Crystal	System	Theory	Remark	Result
the aqueous cleavage of the Ge-O bond of Ge(OH)3-OH by HF	3 further explicit waters, etchant at 1 mol/L, associative path	ωB97M-V/SMD//B3LYP-D4	this method missed its lab check	continuum solvation term of the activation Gibbs energy ΔG‡ at 25 °C 11.8 kJ mol⁻¹
Zr-O bond breaking by H2O in the water-solvated ZrF3-OZr(OH)3 cluster model of ZrO2	3 further explicit waters, in pure water, hydrolysis	ωB97M-V/SMD//B3LYP-D4	this method missed its lab check; the metal has fewer neighbors than in many solids, so may react far more easily than its film; the metal may hold too few waters; ωB97M-V's barriers on metals are below measured ones; forms with a further bridge, which can be much lower, were left out	continuum solvation term of the activation Gibbs energy ΔG‡ at 25 °C -1.2 kJ mol⁻¹; zero-point component ΔE_ZPE of the Gibbs activation energy at 25 °C -3.5 kJ mol⁻¹; thermal enthalpy term in the activation free energy at 25 °C 0.0 kJ mol⁻¹; ΔG‡ − ΔH‡ at 25 °C (entropic term, −TΔS‡) -1.1 kJ mol⁻¹
wet chemical oxidation of the In-As bond in InAs (cluster model In(OH)2(H2O)-AsH2) by aqueous Br2	3 further explicit waters, etchant at 1 mol/L, multistep oxidation	ωB97M-V/SMD//B3LYP-D4	this method missed its lab check; rough, as its top isn't a saddle; the metal has fewer neighbors than in many solids, so may react far more easily than its film; the metal may hold too few waters; ωB97M-V's barriers on metals are below measured ones	continuum solvation term of the activation Gibbs energy ΔG‡ at 25 °C 101.4 kJ mol⁻¹; zero-point component ΔE_ZPE of the Gibbs activation energy at 25 °C 7.9 kJ mol⁻¹; thermal enthalpy term in the activation free energy at 25 °C -4.0 kJ mol⁻¹